Calculated properties

Ag at the Σ9 (114)[1-10] symmetric tilt grain boundary in bcc Mo, substituting for Mo 1.5 Å from the boundary plane, one solute atom per 0.84 nm² / r2SCAN meta-GGA (remark: this method missed its lab check) / segregation energy from a substitutional site in bulk Mo (negative if bound): -0.48 eV